Computed values

Task: estimate the optB88-vdW result for Hf2ZrTiSe8 (space group P-3m1) (remark: doubtful: the gap is so narrow that the bands may be crossed or inverted).
Answer: calculated band gap 0.10 eV

Q: What does PET-MAD-S 1.6 (machine-learned potential) give for ordered W0.5Mo0.5S3 (space group P4mm) (remark: doubtful: it relaxed to a cell whose proportions differ from the given one's by over 8%; without LO-TO splitting)?
A: The highest Γ-point phonon frequency is 531 cm-1.

Task: estimate the DFT-LDA result for ordered Ge0.75Si0.25 (space group C2/m).
Answer: V/N 21.5 Å^3/atom

Q: What does GW (G0W0@PBEsol) give for GaAl2InO6 (space group Cm)?
A: The calculated smallest direct gap is 4.049 eV.

Task: estimate the GGA-PBEsol result for In3GaAsSb3 (space group Pmm2) (remark: without LO-TO splitting).
Answer: highest Γ-point phonon frequency 208 cm-1

Task: estimate the RPBE result for TiCu2Al (space group P4/mmm).
Answer: electronic density of states near the Fermi level (within about 0.2 eV) 0.902 states/eV per atom and Fermi velocity averaged over the Fermi surface 3.270 10⁵ m/s

Q: What does PBEsol+D3(BJ) give for In4AlSb5 (space group Imm2) (at 0.5 GPa)?
A: The V/N is 32.5 Å^3/atom.

Task: estimate the vdW-DF-cx result for In4TeSe2S (space group P3m1) (remark: doubtful: the gap is so narrow that the bands may be inverted).
Answer: reciprocal of the direction-averaged inverse hole effective mass 0.384 m_0

Q: What does GGA-PBEsol give for BBiO4 (space group I-4)?
A: The single-crystal elastic constant C33 is 28.14 GPa, the single-crystal elastic constant C44 is 15.06 GPa, the ν (Hill average) is 0.315, the longitudinal acoustic velocity (polycrystalline average) is 2.765 km s⁻¹, the shear sound speed (polycrystalline) is 1.436 km s⁻¹ and the Debye characteristic temperature from elastic data is 199.7 K.

Q: What does SevenNet-0 (machine-learned potential) give for Hg3Ag3P2 (space group Pmmm)?
A: The minimum optical phonon frequency ω_min at the Γ point (imaginary modes negative) is -78.80 cm-1.

Task: estimate the PET-OMAD-S (machine-learned potential) result for L12 Ni3Ge (pressure: 6 GPa) (remark: without LO-TO splitting).
Answer: highest Γ-point phonon frequency 309 cm-1

Task: estimate the PET-OMat-S+D3(BJ) (machine-learned potential) result for ordered Hf0.5Ti0.5S2 (space group P3m1).
Answer: Hill shear modulus 23.78 GPa, E_Hill 59.80 GPa, single-crystal elastic constant C11 131.6 GPa, single-crystal elastic constant C12 28.93 GPa, single-crystal elastic constant C13 12.65 GPa and single-crystal elastic constant C33 47.42 GPa

Task: estimate the r²SCAN result for Sn2Si3C4Ge (space group R3m) ((0001)-plane biaxial strain: +1%, cell clamped out of plane).
Answer: calculated band gap 0.00 eV

Task: estimate the SevenNet-l3i5 (machine-learned potential) result for Ru2Ni (space group P63/mmc).
Answer: formation energy 0.15 eV per atom

Q: What does GGA-PBE give for SbTe4 (space group P4/mcc) (-1.5% isotropic strain within the (001) plane) (remark: doubtful)?
A: The electronic density of states near the Fermi level (within about 0.2 eV) is 0.300 states/eV per atom and the E_strain is 3.827 meV/atom.

Task: estimate the GGA-PBEsol result for Fe2Co5Ni (space group P4/mmm).
Answer: V/N 10.6 Å^3/atom